Computed values

Sc2HfTaC4 (space group P2/m) / DFT (r2SCAN) / volume 12.1 Å³/atom
La3Ir2 (space group P-3m1) / DFT (r2SCAN) / volume 27.8 Å³/atom
C<sub>14</sub>H<sub>18</sub>N<sub>4</sub>O<sub>2</sub> (space group No. 2) / r2SCAN+rVV10 / volume 8.9 Å³/atom
C<sub>13</sub>H<sub>17</sub>N<sub>7</sub>O (space group No. 2) / r2SCAN+rVV10 / volume 8.8 Å³/atom
UPd2P2 (space group P-3m1) / DFT (r2SCAN) / volume 17.8 Å³/atom
CoRuIr4 (space group Cmc21) / DFT (r2SCAN) / volume 13.6 Å³/atom
PbBi4S7 (space group Cm) / r2SCAN+rVV10 / volume 25.9 Å³/atom
Na3Mg2WO6 (space group C2/m) / r2SCAN+U / volume 10.9 Å³/atom
V<sub>7</sub>Sb<sub>3</sub>O<sub>24</sub> (space group No. 1) / r2SCAN+U / volume 15.7 Å³/atom
Ca<sub>2</sub>AlTaO<sub>6</sub> (space group No. 12) / DFT (r2SCAN) / volume 11.1 Å³/atom
Hf6RuZn (space group I4/mmm) / DFT (r2SCAN) / volume 19.7 Å³/atom
(NO<sub>2</sub>)ClO<sub>4</sub> (space group No. 15) / r2SCAN+rVV10 / volume 12.6 Å³/atom
Sr3RhBi (space group C2/m) / r2SCAN+rVV10 / volume 35.5 Å³/atom
KPbFe2I8 (space group P1) / r2SCAN+U+rVV10 / volume 42.0 Å³/atom
Li4Y3NpSe8 (space group R-3m) / DFT (r2SCAN) / volume 23.6 Å³/atom
Rh2PdGa2 (space group P4/mbm) / DFT (r2SCAN) / volume 14.3 Å³/atom